compound & symmetry & theory & result \\
\hline
InLiNa$_2$I$_6$ & #146 & r2SCAN+rVV10 & In 5s PDOS per atom integrated over occupied states 1.0; occupied In 5s band centre relative to the VBM -5.13 eV; In 5p PDOS per atom integrated over occupied states 1.7; I 5p PDOS per atom integrated over occupied states 5.4; occupied I 5p band centre relative to the VBM -1.11 eV \\
AlCu$_2$La$_2$ & #127 & DFT-r2SCAN & Al 3p PDOS per atom integrated over occupied states 2.2; mean energy of the filled aluminum 3p states measured from the Fermi level -1.56 eV \\
Cu$_2$RbI$_3$ & #62 & r2SCAN+rVV10 & Rb 4p PDOS per atom integrated over occupied states 6.0; occupied Rb 4p band centre relative to the VBM -10.98 eV; Cu 3d PDOS per atom integrated over occupied states 9.9; occupied Cu 3d band centre relative to the VBM -1.36 eV; I 5p PDOS per atom integrated over occupied states 5.5; occupied I 5p band centre relative to the VBM -2.74 eV \\
TiPt3 & Pmmn & DFT-r2SCAN & Ti 3d PDOS per atom integrated over occupied states 2.8; mean energy of the filled titanium 3d states measured from the Fermi level -2.75 eV; Pt 5d PDOS per atom integrated over occupied states 8.9; mean energy of the filled platinum 5d states measured from the Fermi level -3.74 eV \\
C$_{12}$H$_{14}$CaN$_8$ & #14 & r2SCAN+rVV10 & C 2p PDOS per atom integrated over occupied states 2.7; occupied C 2p band centre relative to the VBM -4.95 eV; N 2p PDOS per atom integrated over occupied states 3.7; occupied N 2p band centre relative to the VBM -4.24 eV; H 1s PDOS per atom integrated over occupied states 0.7; occupied H 1s band centre relative to the VBM -6.91 eV \\
Al$_3$AgLa$_2$ & #8 & DFT-r2SCAN & La 5d PDOS per atom integrated over occupied states 2.3; mean energy of the filled lanthanum 5d states measured from the Fermi level -2.14 eV; La 4f PDOS per atom integrated over occupied states 0.1; mean energy of the filled lanthanum 4f states measured from the Fermi level -1.55 eV; Ag 4d PDOS per atom integrated over occupied states 9.7; mean energy of the filled silver 4d states measured from the Fermi level -5.32 eV \\
ZrBaAs$_2$ & #160 & r2SCAN+rVV10 & Ba 5p PDOS per atom integrated over occupied states 6.0; mean energy of the filled barium 5p states measured from the Fermi level -13.57 eV; Zr 4d PDOS per atom integrated over occupied states 2.7; As 4s PDOS per atom integrated over occupied states 1.7; mean energy of the filled arsenic 4s states measured from the Fermi level -10.19 eV; As 4p PDOS per atom integrated over occupied states 4.2 \\
BaPtCm$_2$O$_5$ & #127 & DFT-r2SCAN & Ba 5p PDOS per atom integrated over occupied states 5.9; occupied Ba 5p band centre relative to the VBM -12.04 eV; Pt 5d PDOS per atom integrated over occupied states 8.3; occupied Pt 5d band centre relative to the VBM -2.57 eV; per-atom curium 6d orbital population (occupied states) 1.2; centroid of the occupied Cm 6d PDOS (VBM set to zero) -3.43 eV \\